crystal  space group  method  ΔH_f [eV per atom]
WMoPtNi  Pmmm  HSE06  -0.04